DFT results

| Formula | Symmetry | Case | Theory | Remark | Result |
|---|---|---|---|---|---|
| GeAsSe | Pnna | bromine substituting for selenium (Br_Se) | r²SCAN+rVV10 with HSE06 band edges | this method missed its lab check | transition level above valence band (+1/-1) 1.51 eV; transition level below conduction band (+1/-1) 0.76 eV |
| the reaction H2* → 2 H* on Rh(111) precovered with 11.9 O per nm² | - | 1.01 nm² cell | harmonic transition-state theory on RPBE//rev-vdW-DF2 | the reactant is unbound in this method, so this means little | log10 of the forward rate constant in s⁻¹ (200 °C) 11.2; log10 of the forward rate constant in s⁻¹ (300 °C) 11.5; log10 of the forward rate constant in s⁻¹ (400 °C) 11.7 |
| aqueous cleavage of the Si-O bond of Si(OH)2-O in the ring Si(OH)2O(SiH2O)3 (a cluster model of SiO2) by HF2⁻ | - | plus 3 explicit H2O, etchant conc. 1 M, proceeding associatively | PBE0-D3(BJ)/SMD//B3LYP-D4 | this method missed its lab check; the change with temperature is unreliable | log10 of the Eyring rate per bond in s⁻¹ (80 °C, 1 mol/L of etchant) 3.8 |
| wurtzite AlN | P63mc | interstitial N, charge 0, spin 1/2, about Cs symmetry, nucleus: Al with 4 N at 1.84 to 1.88 Å, 2.56 Å from the atom with the most spin, mean of 2 alike | DD-PBE0 on HSE06 geometries | the isotropic part lacks core polarization | isotropic ²⁷Al hyperfine coupling a 59.8 MHz; axial ²⁷Al hyperfine coupling b (A∥ = a + 2b) 7.39 MHz |
| Si(100)-(2×1):H with one H on each dimer atom | - | etch step (*Si)2SiF2 → the surface without it + SiF2(g) (SiF2 leaving; once the site has reacted with 1 HF), cell area 1.18 nm² | HSE06-D3(BJ)//r²SCAN+rVV10 | r2SCAN+rVV10 missed its lab check on desorption | reaction energy (to the separated products) 3.59 eV |
| GaN(10-10) clean surface | - | neutral Mg atom on Ga's site, surface supercell of 1.32 nm² | r²SCAN+rVV10 | a carrier lies partly on the slab's underside | mean length of the Mg atom's bonds to the host (in the top atomic layer) 2.00 Å; mean length of the Mg atom's bonds to the host (in the second atomic layer) 2.02 Å; mean length of the Mg atom's bonds to the host (in the third atomic layer) 2.05 Å; mean length of the Mg atom's bonds to the host (in the fourth atomic layer) 2.04 Å; mean length of the Mg atom's bonds to the host (in the sixth atomic layer) 2.03 Å |
| SiC | P6_3mc | substitutional Bi on the Si site at the (6,2) double Shockley stacking fault on the (0001) plane, polytype 4H, Zhdanov indices listed towards the silicon face, defect charge +1, with respect to its bulk h site on whichever side of the polar fault is lower in energy | PBEsol on rescaled r²SCAN geometries (VASP) | not checked against measurements; uncertain by about 0.01 eV from the potential step across the fault | site energy (0.9 Å from the fault's middle towards the anion face, in cubic stacking) 0.128 eV; site energy (1.6 Å from the fault's middle towards the cation face, in cubic stacking) 0.192 eV; site energy (3.5 Å from the fault's middle towards the anion face, in cubic stacking) 0.064 eV |
| gas-phase dissociative electron attachment e⁻ + GeH2Et → GeH2⁻ + C2H5 | - | - | PBE0-D3(BJ)//ωB97X-D3(BJ) | not checked against measurements | thermochemical threshold energy at 0 K 0.89 eV |
| hydroxylated (-111) surface of monoclinic ZrO2, bearing 4.5 bridging OH groups per square nanometre | - | reaction O-H* + Hf(NEtMe)4 → O-Hf(NEtMe)3* + HNEtMe (first ligand exchange), surface supercell of 1.33 nm² | r²SCAN+rVV10 | this method missed its lab check on barriers | overall barrier (largest rise from any state to a later one, desorption included) 0.52 eV |
| Ir(111), with a quarter layer of O in fcc hollows (2×2) | - | F atom (bonded to C) of intact adsorbed CF, coverage 0.98 per nm² | PBEsol ΔSCF on r²SCAN+rVV10 geometries | its lab check passed, but had no case like this; at best metastable, as a reacted form is lower; a bond of the surface opens | core-level F 1s binding energy (from the Fermi level, calibrated to one measured line) 686.09 eV |
| the reaction SiF3I* → SiF3* + I* on Si-terminated TaSi2(10-12) | - | - | optB88-vdW//rev-vdW-DF2 | the same calculation in rev-vdW-DF2 missed its lab check | activation barrier from the adsorbed reactant 0.28 eV; energy of the transition state relative to the gas-phase reactant -0.16 eV |
| the aqueous cleavage of the Si-O bond of SiF3-OSi(OH)F2 (a cluster model of SiO2) by water | - | 3 further explicit waters, in pure water, an alternative to the lowest path found, associative path | r²SCAN-D4/SMD//B3LYP-D4 | this method missed its lab check; rough, as a constrained structure stands in for a saddle | Gibbs energy barrier at 25 °C (largest rise from the reactants or any minimum reached first) 30.5 kJ/mol |